Crystal & Symmetry & Case & Theory & Remark & Result \\
\hline
La3Ge2Si(010) surface & Cmcm, #63 & - & r2SCAN & on (010), next to La and Si & barrier to splitting adsorbed N2 in r2SCAN 0.38 eV; transition-state energy for splitting N2 in r2SCAN -0.71 eV; energy of N2's fragments side by side in r2SCAN -2.69 eV \\
Al2Ru3Sc(311) surface & Cmmm, #65 & - & r2SCAN & on (311), next to Al, Ru and Sc & barrier to splitting adsorbed N2 in r2SCAN 1.30 eV; transition-state energy for splitting N2 in r2SCAN -0.05 eV; energy of N2's fragments side by side in r2SCAN -1.51 eV \\
TaWB2 & Pmmn & (111) surface & r2SCAN & on (111), next to B and Ta & barrier to splitting adsorbed N2 in r2SCAN 0.70 eV; energy of N2's fragments side by side in r2SCAN -3.10 eV \\
ZrPa2N3(011) surface & Immm, #71 & - & r2SCAN & on (011), next to Pa and Zr & barrier to splitting adsorbed N2 in r2SCAN 0.82 eV; energy of N2's fragments side by side in r2SCAN -5.37 eV; transition-state energy for splitting N2 in r2SCAN -2.910 eV \\
Ga4TiSc(001) surface & I-4m2, #119 & - & r2SCAN & on the Sc side of (001), next to Ga and Sc & barrier to splitting adsorbed N2 in r2SCAN 0.50 eV; energy of N2's fragments side by side in r2SCAN -2.41 eV \\
Al2Ru3Ti(11-20) surface & P-3m1, #164 & - & r2SCAN & on (11−20), next to Ru and Ti & barrier to splitting adsorbed N2 in r2SCAN 1.27 eV; transition-state energy for splitting N2 in r2SCAN -0.34 eV \\
Ga2RuCoLu2(011) surface & Pmc21, #26 & - & r2SCAN & on the second side of (011), next to Co, Ga and Lu & barrier to splitting adsorbed N2 in r2SCAN 1.01 eV; energy of N2's fragments side by side in r2SCAN -1.96 eV \\
Bi3Sc4Te(010) surface & Cmmm, #65 & - & r2SCAN & on the Sc2BiTe side of (010), next to Bi and Sc & barrier to splitting adsorbed N2 in r2SCAN 1.01 eV; barrier to splitting gaseous N2 in r2SCAN 1.85 eV \\
BiCu2Ba7(110) surface & Cmc21, #36 & - & r2SCAN & on (110), next to Ba and Cu & barrier to splitting adsorbed N2 in r2SCAN 1.58 eV; transition-state energy for splitting N2 in r2SCAN -0.66 eV \\
Ir3Mn(0001) surface & P63/mmc, #194 & - & r2SCAN & on (0001), next to Ir and Mn & barrier to splitting adsorbed N2 in r2SCAN 2.24 eV; barrier to splitting gaseous N2 in r2SCAN 1.51 eV; energy of N2's fragments side by side in r2SCAN -0.83 eV; transition-state energy for splitting N2 in r2SCAN 1.510 eV \\